First-principles data

CH2CHCHCO adsorbed on Rh(111) was studied in r2SCAN+rVV10//rev-vdW-DF2 (remark: the same calculation in rev-vdW-DF2 missed its lab check on binding energies; the slab's lower magnetic state isn't used), where its harmonic free energy of adsorption at 10 Pa (200 °C) equals -1.98 eV, its harmonic free energy of adsorption at 10 Pa (300 °C) equals -1.67 eV and its harmonic free energy of adsorption at 10 Pa (400 °C) equals -1.36 eV.
Within rev-vdW-DF2, the BH$_2$Cl/Mo(111) adsorption system (remark: this method missed its lab check on binding energies; some starts fell apart, so it may be short-lived) is found to have a harmonic free energy of adsorption at 10 Pa (200 °C) of -1.33 eV, a harmonic free energy of adsorption at 10 Pa (300 °C) of -1.07 eV and a harmonic free energy of adsorption at 10 Pa (400 °C) of -0.82 eV.
Within r2SCAN+rVV10//rev-vdW-DF2, Pt(MeCp)(CH3)3 adsorbed on Si-terminated PtSi(011) (axes b < a < c) (remark: the same calculation in rev-vdW-DF2 missed its lab check on binding energies) is found to have a harmonic free energy of adsorption at 10 Pa (200 °C) of 0.17 eV, a harmonic free energy of adsorption at 10 Pa (300 °C) of 0.46 eV and a harmonic free energy of adsorption at 10 Pa (400 °C) of 0.75 eV.
Within r2SCAN+rVV10//rev-vdW-DF2, surface-bound MoOBr on silicon-terminated tetragonal MoSi$_2$(112) (remark: the same calculation in rev-vdW-DF2 missed its lab check on binding energies) is found to have a harmonic free energy of adsorption at 10 Pa (200 °C) of -4.34 eV, a harmonic free energy of adsorption at 10 Pa (300 °C) of -4.04 eV and a harmonic free energy of adsorption at 10 Pa (400 °C) of -3.74 eV.
Within rev-vdW-DF2, the BH$_2$Br/W(110) adsorption system (remark: this method missed its lab check on binding energies) is found to have a harmonic free energy of adsorption at 10 Pa (200 °C) of -1.79 eV, a harmonic free energy of adsorption at 10 Pa (300 °C) of -1.52 eV and a harmonic free energy of adsorption at 10 Pa (400 °C) of -1.26 eV.
Within r2SCAN+rVV10//rev-vdW-DF2, the Ni(CH$_2$CHCH$_2$)$_2$/Ni(111) adsorption system (remark: the same calculation in rev-vdW-DF2 missed its lab check on binding energies) is found to have a harmonic free energy of adsorption at 10 Pa (200 °C) of -1.06 eV, a harmonic free energy of adsorption at 10 Pa (300 °C) of -0.78 eV and a harmonic free energy of adsorption at 10 Pa (400 °C) of -0.50 eV.
Within r2SCAN+rVV10//rev-vdW-DF2, RuCl2(CO)3 adsorbed on Ru/Si-terminated CsCl-type RuSi(110) (remark: the same calculation in rev-vdW-DF2 missed its lab check on binding energies) is found to have a harmonic free energy of adsorption at 10 Pa (200 °C) of -1.94 eV, a harmonic free energy of adsorption at 10 Pa (300 °C) of -1.65 eV and a harmonic free energy of adsorption at 10 Pa (400 °C) of -1.36 eV.
Within rev-vdW-DF2, SiH3N(CH3)2 adsorbed on Si-terminated Mo5Si3(110) (remark: this method missed its lab check on binding energies; some starts fell apart, so it may be short-lived) is found to have a harmonic free energy of adsorption at 10 Pa (200 °C) of -0.19 eV, a harmonic free energy of adsorption at 10 Pa (300 °C) of 0.08 eV and a harmonic free energy of adsorption at 10 Pa (400 °C) of 0.34 eV.
Within optB88-vdW//rev-vdW-DF2, adsorbed Al(CH$_3$)Cl$_2$ on Al-terminated θ-CuAl$_2$(001) (remark: the same calculation in rev-vdW-DF2 missed its lab check on binding energies) is found to have a harmonic free energy of adsorption at 10 Pa (200 °C) of -0.43 eV, a harmonic free energy of adsorption at 10 Pa (300 °C) of -0.17 eV and a harmonic free energy of adsorption at 10 Pa (400 °C) of 0.09 eV.
AlClI$_2$* on Al-terminated Al$_3$Ta(110) was studied in rev-vdW-DF2 (remark: this method missed its lab check on binding energies), where its harmonic free energy of adsorption at 10 Pa (200 °C) equals -1.19 eV, its harmonic free energy of adsorption at 10 Pa (300 °C) equals -0.92 eV and its harmonic free energy of adsorption at 10 Pa (400 °C) equals -0.65 eV.
Within rev-vdW-DF2, SiH$_3$I on Ni/Si-terminated NiSi(111) (remark: this method missed its lab check on binding energies) is found to have a harmonic free energy of adsorption at 10 Pa (200 °C) of 0.62 eV, a harmonic free energy of adsorption at 10 Pa (300 °C) of 0.84 eV and a harmonic free energy of adsorption at 10 Pa (400 °C) of 1.06 eV.
Within r2SCAN+rVV10//rev-vdW-DF2, SiO adsorbed on Ni-terminated δ-Ni2Si(100) (axes b < a < c) (remark: the same calculation in rev-vdW-DF2 missed its lab check on binding energies) is found to have a harmonic free energy of adsorption at 10 Pa (200 °C) of -1.70 eV, a harmonic free energy of adsorption at 10 Pa (300 °C) of -1.45 eV and a harmonic free energy of adsorption at 10 Pa (400 °C) of -1.21 eV.
atomic F surface species on the Si-terminated (111) face of CoSi$_2$ was studied in RPBE//rev-vdW-DF2 (remark: the same calculation in rev-vdW-DF2 missed its lab check on binding energies), where its harmonic free energy of adsorption at 10 Pa (200 °C) equals -3.52 eV, its harmonic free energy of adsorption at 10 Pa (300 °C) equals -3.31 eV and its harmonic free energy of adsorption at 10 Pa (400 °C) equals -3.11 eV.
AlCl2F adsorbed on the (110) facet of Al3Ti with Al as the terminating layer was studied in RPBE//rev-vdW-DF2 (remark: the same calculation in rev-vdW-DF2 missed its lab check on binding energies), where its harmonic free energy of adsorption at 10 Pa (200 °C) equals -0.07 eV, its harmonic free energy of adsorption at 10 Pa (300 °C) equals 0.19 eV and its harmonic free energy of adsorption at 10 Pa (400 °C) equals 0.45 eV.
C$_2$H$_2$* on Si-terminated NiSi$_2$(111) was studied in r2SCAN+rVV10//rev-vdW-DF2 (remark: the same calculation in rev-vdW-DF2 missed its lab check on binding energies), where its harmonic free energy of adsorption at 10 Pa (200 °C) equals -0.82 eV, its harmonic free energy of adsorption at 10 Pa (300 °C) equals -0.56 eV and its harmonic free energy of adsorption at 10 Pa (400 °C) equals -0.30 eV.
Within r2SCAN+rVV10//rev-vdW-DF2, the AlI$_3$/Cu(111) adsorption system (remark: the same calculation in rev-vdW-DF2 missed its lab check on binding energies) is found to have a harmonic free energy of adsorption at 10 Pa (200 °C) of -1.59 eV, a harmonic free energy of adsorption at 10 Pa (300 °C) of -1.33 eV and a harmonic free energy of adsorption at 10 Pa (400 °C) of -1.08 eV.
Within rev-vdW-DF2, SiBr$_2$I$_2$* on Si-terminated Mo$_3$Si(110) (remark: this method missed its lab check on binding energies) is found to have a harmonic free energy of adsorption at 10 Pa (200 °C) of -0.95 eV, a harmonic free energy of adsorption at 10 Pa (300 °C) of -0.67 eV and a harmonic free energy of adsorption at 10 Pa (400 °C) of -0.40 eV.
Within RPBE//rev-vdW-DF2, surface-bound WF$_6$ on silicon-terminated tetragonal WSi$_2$(112) (remark: the same calculation in rev-vdW-DF2 missed its lab check on binding energies) is found to have a harmonic free energy of adsorption at 10 Pa (200 °C) of 0.87 eV, a harmonic free energy of adsorption at 10 Pa (300 °C) of 1.10 eV and a harmonic free energy of adsorption at 10 Pa (400 °C) of 1.32 eV.
Within rev-vdW-DF2, cyclo[CH$_2$CH$_2$CH$_2$CHCH] adsorbed on Si-terminated C54-TiSi$_2$(111) (remark: this method missed its lab check on binding energies) is found to have a harmonic free energy of adsorption at 10 Pa (200 °C) of 0.59 eV, a harmonic free energy of adsorption at 10 Pa (300 °C) of 0.87 eV and a harmonic free energy of adsorption at 10 Pa (400 °C) of 1.15 eV.
the BH$_2$N(C(CH$_3$)(NCH$_3$))(CH$_3$) adsorbate on the Ir(111) slab was studied in r2SCAN+rVV10//rev-vdW-DF2 (remark: the same calculation in rev-vdW-DF2 missed its lab check on binding energies; a bond is so stretched that an adsorbate may be little more than its pieces; some starts fell apart, so it may be short-lived), where its harmonic free energy of adsorption at 10 Pa (200 °C) equals -1.94 eV, its harmonic free energy of adsorption at 10 Pa (300 °C) equals -1.59 eV and its harmonic free energy of adsorption at 10 Pa (400 °C) equals -1.26 eV.
Within r2SCAN+rVV10//rev-vdW-DF2, HMe-amd adsorbed on Al-terminated RuAl(100) (HMe-amd: N,N'-dimethylacetamidine) (remark: the same calculation in rev-vdW-DF2 missed its lab check on binding energies) is found to have a harmonic free energy of adsorption at 10 Pa (200 °C) of -0.36 eV, a harmonic free energy of adsorption at 10 Pa (300 °C) of -0.04 eV and a harmonic free energy of adsorption at 10 Pa (400 °C) of 0.28 eV.
Within rev-vdW-DF2, NO* on Si-terminated TaSi$_2$(10-12) (remark: this method missed its lab check on binding energies; the surface itself rearranges) is found to have a harmonic free energy of adsorption at 10 Pa (200 °C) of -1.68 eV, a harmonic free energy of adsorption at 10 Pa (300 °C) of -1.42 eV and a harmonic free energy of adsorption at 10 Pa (400 °C) of -1.16 eV.
Within RPBE//rev-vdW-DF2, RhCl(CO)$_2$ adsorbed at the Si-terminated (011) face of MnP-structured RhSi, with axes b < a < c (remark: the same calculation in rev-vdW-DF2 missed its lab check on binding energies) is found to have a harmonic free energy of adsorption at 10 Pa (200 °C) of -0.57 eV, a harmonic free energy of adsorption at 10 Pa (300 °C) of -0.28 eV and a harmonic free energy of adsorption at 10 Pa (400 °C) of 0.01 eV.
the HCHO/Ru(10-15) adsorption system was studied in RPBE//rev-vdW-DF2 (remark: the same calculation in rev-vdW-DF2 missed its lab check on binding energies), where its harmonic free energy of adsorption at 10 Pa (200 °C) equals 0.04 eV, its harmonic free energy of adsorption at 10 Pa (300 °C) equals 0.28 eV and its harmonic free energy of adsorption at 10 Pa (400 °C) equals 0.53 eV.